Calculated properties

intermediate in the aqueous oxidation of the Si-Si bond of Si(OH)3-Si(OH)3 (a cluster model of silicon) by HO2⁻, 3 further explicit waters, etchant at 1 mol/L, multistep oxidation; at this point: with the bond whole; B3LYP-D4/C-PCM; Si-Si bond distance (bond to the leaving group) 2.378 Å
the third transition state in the aqueous cleavage of the Si-Si bond of Si(OH)3-SiH(SiH3)2 (a cluster model of silicon) by OH⁻, 3 further explicit waters, etchant at 1 mol/L, associative path; at this point: H transfer; B3LYP-D4/C-PCM; Si-Si bond distance (bond to the leaving group) 3.959 Å; imaginary frequency magnitude 1449 cm^-1
second intermediate in the F⁻-mediated aqueous cleavage of the Si-Si bond of the silicon model cluster Si(SiH<sub>3</sub>)(OH)<sub>2</sub>-SiH<sub>3</sub>, 2 further explicit waters, etchant at 1 mol/L, associative path; at this point: with the bond broken and a new group on the center; B3LYP-D4/C-PCM; Si-Si bond distance (bond to the leaving group) 4.133 Å; Si–F distance to the incoming group 1.637 Å; angle between the newly bound group and the leaving group at the reaction center 106 degrees
the intermediate in the aqueous oxidation of the Si-Si bond of Si(NH2)3-SiH3 (a cluster model of silicon-rich nitride) by HO2⁻, 3 further explicit waters, etchant at 1 mol/L, multistep oxidation; at this point: adduct; B3LYP-D4/C-PCM; Si-Si bond distance (bond to the leaving group) 2.397 Å; Si–O distance to the incoming group 1.888 Å; angle between the newly bound group and the leaving group at the reaction center 81 degrees
third transition state in the aqueous cleavage of the Si-Si bond of Si(SiH3)(OH)2-SiH3 (a cluster model of silicon) by F⁻, 4 further explicit waters, etchant at 1 mol/L, associative path; at this point: H transfer; B3LYP-D4/C-PCM; Si-Si bond distance (bond to the leaving group) 4.120 Å; imaginary frequency magnitude 928 cm^-1
gas-phase addition MoO2(acac)2 + Si2H6 → MoO(SiH3O)(SiH3)(acac)2, acac: acetylacetonate; ωB97X-D3(BJ) (remark: a species has a lower, rearranged form); cleaved Si-Si bond distance in the product 5.59 Å; MBO(Si···Si) in the product, broken bond 0.00; d(Mo–Si) of the new bond in the product 2.53 Å; Mayer bond order of the new Mo-Si bond in the product 0.85; d(Si–O) of the new bond in the product 1.61 Å; Mayer bond order of the new Si-O bond in the product 1.20
third transition state in the aqueous cleavage of the Si-Si bond of SiF3-Si(OH)3 (a cluster model of silicon) by HF, 3 further explicit waters, etchant at 1 mol/L, associative path; at this point: H transfer; B3LYP-D4/C-PCM; Si-Si bond distance (bond to the leaving group) 4.268 Å; imaginary frequency magnitude 527 cm^-1
second transition state in the aqueous oxidation of the Si-Si bond of SiHF<sub>2</sub>-SiH<sub>3</sub> (a cluster model of silicon) by H<sub>2</sub>SO<sub>5</sub>, 3 further explicit waters, etchant at 1 mol/L, its parts already together, multistep oxidation; at this point: Si-O forms, Si-Si breaks, O-O breaks and H transfer; B3LYP-D4/C-PCM; Si-Si bond distance (bond to the leaving group) 2.416 Å; imaginary frequency magnitude 401 cm^-1